First-principles data

According to rev-vdW-DF2 on r2SCAN+rVV10 geometries, the reaction Si-O + NH3 → Si-NH2 + H-O of one molecule with one Si-O bond in amorphous Si4O5N2 (at one 1.65 Å bond picked for a low transition state, with the attacked Si bonded to 2 O and 2 N, and the leaving O to 2 Si at an angle of 91° to the bond) (remark: not checked against measurements; a learned potential made the glass) has a ΔE(free molecule + empty glass → pre-reaction complex) of -0.10 eV.
At the r2SCAN+rVV10 level, the reaction O-H* + O-Zr(NEtMe)3* → (O)2Zr(NEtMe)2* + HNEtMe (later ligand exchange; following O-H* + Zr(NEtMe)4 → O-Zr(NEtMe)3* + HNEtMe; the grafted Zr is bonded to two O of the surface) on hydroxylated m-ZrO2(-111) with 4.5 bridging OH groups per nm² (1.33 nm² cell) (remark: not checked against measurements) shows a ΔE_rxn (separated products, best site found) of 0.83 eV and a reaction energy to the adsorbed products, before desorption of 0.62 eV.
According to transition-state theory on PBEsol with r2SCAN+rVV10's prefactor, a single V adatom on monolayer MoS2 (remark: the same calculation in r2SCAN+rVV10 missed its lab check on barriers) has an adatom hop rate per path along the easy diffusion direction at 25 °C of 0.42 s⁻¹, an adatom hop rate per path along the easy diffusion direction at 100 °C of 200 s⁻¹, an adatom hop rate per path along the easy diffusion direction at 250 °C of 220000 s⁻¹ and an adatom hop rate per path along the easy diffusion direction at 400 °C of 1.1e+07 s⁻¹.
At the r2SCAN+rVV10//rev-vdW-DF2 level, NH2 adsorbed on Ru(0001) precovered with 1.3 (Cp) per nm² (1.59 nm² cell) (remark: the same calculation in rev-vdW-DF2 missed its lab check on clean surfaces) shows a formation energy relative to NH3(g) and H2(g) of -0.77 eV.
According to scalar-relativistic CCSD(T), the helium–cadmium neutral-atom pair in isolation (lowest electronic state found, classical scattering by the repulsive part of the potential, by centre-of-mass energy) (remark: not checked against measurements) has an elastic momentum-transfer cross section Qm at 100 eV of 1.68 Å², an elastic momentum-transfer cross section Qm at 300 eV of 0.830 Å², an elastic momentum-transfer cross section Qm at 1000 eV of 0.347 Å² and an elastic momentum-transfer cross section Qm at 3000 eV of 0.127 Å².
At the r²SCAN level, GaN (wurtzite), Zn content 8.33% and Nb content 4.17% of cation sites (stress-free, one quasi-random Ga42Zn4Nb2N48 cell) (remark: not checked against measurements) shows a piezoelectrically stiffened longitudinal sound velocity along the c axis of 7.81 km s⁻¹.
At the ωB97M(2)//PBE0-D3(BJ) level, the gas-phase reaction Nb(tBu)F4 → NbF4 + tBu (remark: not checked against measurements) shows a bond dissociation energy at 298 K (as an enthalpy) of 205.3 kJ/mol.
At the rev-vdW-DF2//r2SCAN+rVV10 level, the reaction SiMe3Cl → C3H8ClSi* + H* (by C-H scission; SiMe3Cl = chlorotrimethylsilane) on clean (110) surface of molybdenum (1.12 nm² cell) (remark: r2SCAN+rVV10 missed its lab check on barriers) shows an activation energy Ea referenced to the adsorbed state of 0.59 eV and an ETS relative to the separated reactants of -0.09 eV.